We ran r2SCAN+rVV10 on the Ta2O5 (100)/Cu3Au (111) interface and found that its spacing is 2.21 Å.
We ran r2SCAN+rVV10 with HSE06 band edges on the TiSi (110)/CaPdF6 (01-12) interface (remark: this method failed a lab check: a barrier's change between two metals on one substrate) and found that its electron barrier is 1.10 eV and its hole barrier is 3.34 eV.
When the hexagonal La (0001)/rhombohedral MoS2 (0001) interface is calculated with r2SCAN+rVV10 with HSE06 band edges (remark: this method failed a lab check: a barrier's change between two metals on one substrate), the electron barrier is 0.479 eV and the hole barrier is 0.932 eV.
We ran r2SCAN+rVV10 on Fddd Ag2SO4(011) on F-43m GaN(110) and found that its work of separation is 1.59 J/m², its shortest distance across is 2.01 Å and its interface dipole is -0.824 eV.
When Fm-3m Al(100) on Pa-3 RuTe2(110), fit 3 is calculated with r2SCAN+rVV10, the shortest distance across is 2.47 Å and the interface dipole is -0.251 eV.
We ran r2SCAN+rVV10 on Rb2P3 (111) with a BaSnO3 (100) overlayer and found that its work of separation is 0.819 J/m², its shortest distance across is 2.72 Å and its interface dipole is 1.88 eV.
When CuBC4N4 (P-43m) (partner: Ag(001), face: (1 0 0)) is calculated with DFT-r2SCAN, the work of adhesion to Ag(001) by r2SCAN is 0.44 J/m².
When GaGeTe (0001) with a PbS (100) overlayer, fit 2 is calculated with r2SCAN+rVV10, the work of separation is 0.309 J/m², the shortest distance across is 3.61 Å and the interface dipole is 0.00345 eV.
When cubic HfO2 (111) with a TaNi3 (010) overlayer is calculated with r2SCAN+rVV10, the shortest distance across is 2.03 Å and the interface dipole is 0.176 eV.
We ran r2SCAN+rVV10 on As2S3 (010) with a TaC (100) overlayer (remark: this method failed a lab check: work of separation) and found that its work of separation is 0.805 J/m².
When I4/mcm CsN3(110) on Fd-3m Si(111), fit 2 is calculated with r2SCAN+rVV10, the shortest distance across is 3.82 Å.
When LiZnN (100) on monoclinic ZrO2 (11-1) is calculated with r2SCAN+rVV10 with HSE06 band edges, the valence offset (film less substrate) is 3.52 eV and the conduction offset (film less substrate) is 0.213 eV.